Simulation summary

Formula	Space group	Case	Theory	Remark	Result
α-GaN	-	F–F defect pair (FN–FN), ground-state configuration in each charge state	HSE	the pair may not be bound; not checked against measurements	Ω_rel for q = +4 with E_F at the valence-band maximum 16.6 Å3; charge-state +4 relaxation volume, Fermi level pinned to the conduction band edge 41.0 Å3; linear strain dependence of the formation energy under in-plane biaxial tension on (001), defect charge +4, Fermi level pinned at the valence band edge -439 meV/%; strain derivative of the defect formation energy for uniaxial stress along [100] (tensile strain positive), charge state +4, E_F at the VBM, minimum over defect orientations -160 meV/%; strain coefficient of the formation energy (tension positive) for uniaxial loading along [100] with free lateral relaxation, most positive over orientations, charge +4, Fermi level at E_V -144 meV/%
cubic In₂O₃	-	Cu interstitial defect (Cuᵢ), in the most stable geometry along its diffusion pathway	GGA-PBEsol	not checked against measurements	Ω_rel for q = +1 with E_F at the valence-band maximum 11.7 Å3; charge-state +1 relaxation volume, Fermi level pinned to the conduction band edge 17.0 Å3
diamond cubic Si	Fd3̄m, no. 227	Sn–N defect pair (Sn_Si–Nᵢ), ground-state configuration in each charge state	DD-r2SCAN	-	Ω_rel for q = -1 with E_F at the valence-band maximum 13.5 Å3; charge-state -1 relaxation volume, Fermi level pinned to the conduction band edge 16.2 Å3; minimum dE_f/dε over defect orientations for biaxial tensile strain in the (001) plane, q = -1, E_F at the VBM -200 meV/%; largest (most positive) strain derivative of the formation energy among defect orientations, (001) biaxial tension, charge state -1, Fermi level at the valence band maximum 84 meV/%; strain derivative of the defect formation energy for uniaxial stress along [110] (tensile strain positive), charge state -1, E_F at the VBM, minimum over defect orientations -120 meV/%; strain coefficient of the formation energy (tension positive) for uniaxial loading along [110] with free lateral relaxation, most positive over orientations, charge -1, Fermi level at E_V 101 meV/%
TiAl	P4/mmm, no. 123	one H atom captured by the Al monovacancy, H coordinated by 4 Ti	r²SCAN	run without spin, though r2SCAN would give the crystal moments; rough, from a coarse k-mesh	relaxation volume -3.5 Å3
monoclinic ZrO2	P21/c	C on O's site, in its lowest form at each charge	DD-r2SCAN	not checked against measurements	Ω_rel for q = +3 with E_F at the valence-band maximum -3.9 Å3; charge-state +3 relaxation volume, Fermi level pinned to the conduction band edge -3.0 Å3
NiSi2	Fm-3m	Ta on Ni's site	r²SCAN	not checked against measurements	relaxation volume 15.7 Å3; rate of change of formation energy with (001) in-plane biaxial tensile strain -97 meV/%; dE_f/dε (uniaxial stress ∥ [100], tensile ε > 0) -29 meV/%
hexagonal La₂O₃	P3̄m1, no. 164	F substituting for O (FO), ground-state configuration in each charge state	DD-r2SCAN	not checked against measurements	Ω_rel for q = -1 with E_F at the valence-band maximum 6.4 Å3; charge-state -1 relaxation volume, Fermi level pinned to the conduction band edge 6.0 Å3
monoclinic HfO₂	-	interstitial Hf (Hfᵢ), ground-state configuration in each charge state	HSEsol	not checked against measurements	Ω_rel for q = +2 with E_F at the valence-band maximum 14.0 Å3; charge-state +2 relaxation volume, Fermi level pinned to the conduction band edge 17.6 Å3; linear strain dependence of the formation energy under in-plane biaxial tension on (001), defect charge +2, Fermi level pinned at the valence band edge -165 meV/%; slope of defect formation energy vs. tensile strain, uniaxial stress along [100], charge +2, Fermi level at the valence band edge 0 meV/%
quartz (SiO₂)	P3₂21, no. 154	Na interstitial defect (Naᵢ), ground-state configuration in each charge state	DD-r2SCAN	not checked against measurements	Ω_rel for q = +1 with E_F at the valence-band maximum 14.5 Å3; charge-state +1 relaxation volume, Fermi level pinned to the conduction band edge 35.2 Å3; linear strain dependence of the formation energy under in-plane biaxial tension on (001), defect charge +1, Fermi level pinned at the valence band edge -83 meV/%; strain derivative of the defect formation energy for uniaxial stress along [100] (tensile strain positive), charge state +1, E_F at the VBM, minimum over defect orientations -57 meV/%; strain coefficient of the formation energy (tension positive) for uniaxial loading along [100] with free lateral relaxation, most positive over orientations, charge +1, Fermi level at E_V 7 meV/%
IrSi	Pnma, no. 62	Ir-on-Si antisite (IrSi)	r²SCAN	the perfect crystal would probably distort at 0 K; the crystal distorts easily, so it may depend on the cell	relaxation volume V_rel calculated with a supercell of 96 lattice sites 3.5 Å3; Bader charge on the Ir antisite -0.39 e
α-Al₂O₃	R3̄c, no. 167	W interstitial defect (Wᵢ), ground-state configuration in each charge state	HSE	not checked against measurements	Ω_rel for q = +2 with E_F at the valence-band maximum 21.2 Å3; charge-state +2 relaxation volume, Fermi level pinned to the conduction band edge 37.6 Å3
zinc-blende SiGe	F-43m	P on Ge's site next to Sb on Si's site, an ordered alloy, in its lowest form at each charge	HSE	not checked against measurements	Ω_rel for q = +1 with E_F at the valence-band maximum 9.8 Å3; charge-state +1 relaxation volume, Fermi level pinned to the conduction band edge 7.0 Å3; linear strain dependence of the formation energy under in-plane biaxial tension on (001), defect charge +1, Fermi level pinned at the valence band edge -67 meV/%; strain derivative of the defect formation energy for uniaxial stress along [110] (tensile strain positive), charge state +1, E_F at the VBM, minimum over defect orientations -62 meV/%; strain coefficient of the formation energy (tension positive) for uniaxial loading along [110] with free lateral relaxation, most positive over orientations, charge +1, Fermi level at E_V -3 meV/%
rock-salt TiN	-	Y substituting for Ti (YTi)	GGA-PBEsol	not checked against measurements	relaxation volume 9.1 Å3; rate of change of formation energy with (001) in-plane biaxial tensile strain -273 meV/%; dE_f/dε (uniaxial stress ∥ [100], tensile ε > 0) -114 meV/%
InGaZnO4	P2/m	Sn on In's site, with its cations ordered, in its lowest form at each charge	DD-r2SCAN	not checked against measurements	Ω_rel for q = +1 with E_F at the valence-band maximum 0.2 Å3; charge-state +1 relaxation volume, Fermi level pinned to the conduction band edge 3.9 Å3; linear strain dependence of the formation energy under in-plane biaxial tension on (001), defect charge +1, Fermi level pinned at the valence band edge 112 meV/%; slope of defect formation energy vs. tensile strain, uniaxial stress along [100], charge +1, Fermi level at the valence band edge 25 meV/%
CsCl-type RuAl	-	Pt substituting for Al (PtAl)	r²SCAN	not checked against measurements	relaxation volume 3.5 Å3; rate of change of formation energy with (001) in-plane biaxial tensile strain -52 meV/%; dE_f/dε (uniaxial stress ∥ [100], tensile ε > 0) -18 meV/%
rhombohedral perovskite LaAlO₃	-	vacant La site (VLa), ground-state configuration in each charge state	HSE	rough, as the host's stress is far from linear; not checked against measurements	Ω_rel for q = -1 with E_F at the valence-band maximum 0.1 Å3; charge-state -1 relaxation volume, Fermi level pinned to the conduction band edge 1.5 Å3
Cu	Fm3̄m, no. 225	substitutional Se impurity (SeCu)	r²SCAN	-	relaxation volume V_rel calculated with a supercell of 216 lattice sites 7.9 Å3; distance from the point-defect atom to the closest copper atom 2.60 Å; Bader charge of the Se defect atom -0.54 e
3C-SiC	-	B–B defect pair (BSi–BSi), ground-state configuration in each charge state	r²SCAN	not checked against measurements	Ω_rel for q = -1 with E_F at the valence-band maximum -10.3 Å3; charge-state -1 relaxation volume, Fermi level pinned to the conduction band edge -9.8 Å3; minimum dE_f/dε over defect orientations for biaxial tensile strain in the (001) plane, q = -1, E_F at the VBM 181 meV/%; largest (most positive) strain derivative of the formation energy among defect orientations, (001) biaxial tension, charge state -1, Fermi level at the valence band maximum 204 meV/%; strain derivative of the defect formation energy for uniaxial stress along [110] (tensile strain positive), charge state -1, E_F at the VBM, minimum over defect orientations 69 meV/%; strain coefficient of the formation energy (tension positive) for uniaxial loading along [110] with free lateral relaxation, most positive over orientations, charge -1, Fermi level at E_V 134 meV/%
rutile GeO₂	-	N substituting for O (NO), ground-state configuration in each charge state	r²SCAN	not checked against measurements	Ω_rel for q = -1 with E_F at the valence-band maximum 3.0 Å3; charge-state -1 relaxation volume, Fermi level pinned to the conduction band edge -5.2 Å3; linear strain dependence of the formation energy under in-plane biaxial tension on (001), defect charge -1, Fermi level pinned at the valence band edge -58 meV/%; slope of defect formation energy vs. tensile strain, uniaxial stress along [100], charge -1, Fermi level at the valence band edge -15 meV/%
CoSi₂	Fm3̄m, no. 225	Nb substituting for Si (NbSi)	r²SCAN	-	relaxation volume V_rel calculated with a supercell of 192 lattice sites 9.1 Å3; distance from the point-defect atom to the closest cobalt atom 2.36 Å; Bader charge of the Nb defect atom 1.26 e
body-centered cubic Mo	-	substitutional Zn impurity (ZnMo)	r²SCAN	the same calculation in PBEsol missed its lab check	relaxation volume -1.8 Å3; rate of change of formation energy with (110) in-plane biaxial tensile strain 34 meV/%; dE_f/dε (uniaxial stress ∥ [100], tensile ε > 0) 16 meV/%
C	Fd-3m	interstitial Au, in the lowest form on its migration path	HSE	the same calculation in r2SCAN missed its lab check	Ω_rel for q = -1 with E_F at the valence-band maximum 25.3 Å3; charge-state -1 relaxation volume, Fermi level pinned to the conduction band edge 24.5 Å3
CuAu-I ordered InGaAs₂	P4̄m2, no. 115	Zn interstitial defect (Znᵢ), atomically ordered alloy, minimum-energy site along the migration pathway	HSE	a rival form or path lies close; not checked against measurements	Ω_rel for q = +2 with E_F at the valence-band maximum 20.0 Å3; charge-state +2 relaxation volume, Fermi level pinned to the conduction band edge 53.3 Å3
Pt	Fm-3m	interstitial H, most stable site, H next to 4 Pt	r²SCAN	run without spin, though r2SCAN would give the crystal moments; rough, from a coarse k-mesh	relaxation volume 4.4 Å3